Crystal; Space group; Case; Functional; Remark; Result
the reaction SiH3CH3* → SiH2CH3* + H* on Ni/Si-terminated NiSi(111) precovered with 1.9 (Cp) per nm²; -; 1.54 nm² cell; optB88-vdW//rev-vdW-DF2; the same calculation in rev-vdW-DF2 missed its lab check on clean surfaces' barriers; reverse activation barrier from the separately adsorbed products 1.59 eV
β-Si₃N₄; P6₃/m; Ir replacing Si (Ir_Si), charge 0, spin 1/2, about Cs symmetry, nucleus: Si with 4 N at 1.69 to 1.74 Å, 3.13 Å from the atom with the most spin, mean of 2 alike; HSE06 hybrid DFT; the isotropic part lacks core polarization; "isotropic ²⁹Si hyperfine coupling a -26.4 MHz; axial ²⁹Si hyperfine coupling b (A∥ = a + 2b) -1.91 MHz"